compound; symmetry; system; theory; remark; result
Sc6IrAs2; P-62m; (10-10) surface, 12.6 Å film; BEEF-vdW; -; N(E) within ~0.2 eV of EF 1.176 states/eV per atom
rhombohedral Zr2Ti2CN3; R3m; (11-20) face, 7.8 Å thick film; r2SCAN meta-GGA; -; N(E) within ~0.2 eV of EF 0.395 states/eV per atom
BaRuP; P4/nmm; -; r2SCAN+rVV10; -; N(E) within ~0.2 eV of EF 0.568 states/eV per atom
Rh3Sn4; -; (100) film, ~12 Å thick; rVV10; doubtful; N(E) within ~0.2 eV of EF 0.488 states/eV per atom
TiAg2; P6/mmm; (10-11) surface, 8.9 Å film; HISS; -; N(E) within ~0.2 eV of EF 0.595 states/eV per atom
Sr2LaAg6; P6/mmm; (10-10) surface, 21.3 Å film; HSE06 hybrid DFT; doubtful; N(E) within ~0.2 eV of EF 0.428 states/eV per atom
orthorhombic Ru2Co3; Immm; (0 0 1) face, 12.6 Å thick film; HSE06 hybrid DFT; doubtful: the run may have ended in a false, metastable or unconverged electronic or spin state; "N(E) within ~0.2 eV of EF 0.412 states/eV per atom; spin polarization around the Fermi energy -24.45 %"
PdNi2Zn3; P4/mmm; -; r2SCAN meta-GGA; -; N(E) within ~0.2 eV of EF 0.305 states/eV per atom
tetragonal TiTaCu; P4/nmm; (1 0 0) face, 4.8 Å thick film; r2SCAN meta-GGA; -; N(E) within ~0.2 eV of EF 0.857 states/eV per atom
hexagonal CaPt6B2; P6/mmm; -; SG4; -; N(E) within ~0.2 eV of EF 0.306 states/eV per atom
TaW2Mo; P4mm; -; HSE12s; -; "N(E) within ~0.2 eV of EF 0.334 states/eV per atom; mean Fermi speed 8.132 10⁵ m/s"
tetragonal SrPdRuGe2; I-4m2; (1 0 0) face, 6.3 Å thick film; r2SCAN+SOC; -; N(E) within ~0.2 eV of EF 0.548 states/eV per atom
cubic MgNbCo2; Fm-3m; -; r2SCAN+rVV10; -; "N(E) within ~0.2 eV of EF 0.401 states/eV per atom; mean Fermi speed 3.878 10⁵ m/s; spin polarization around the Fermi energy 80.34 %; highest spin moment of any atom 0.888 Bohr magnetons"
tetragonal Au5Zn4Al; P4/mmm; (1 1 0) face, 4.5 Å thick film; HISS; -; N(E) within ~0.2 eV of EF 0.265 states/eV per atom
Pd4Ni2Ge2Si; Amm2; (010) surface, 5.4 Å film; DFT (PBEsol); -; N(E) within ~0.2 eV of EF 0.469 states/eV per atom
ScNbGe; -; (001) film, about 7 Å thick (on the ordered crystal's own axes), with La for the outermost Sc; BLYP; -; N(E) within ~0.2 eV of EF 0.993 states/eV per atom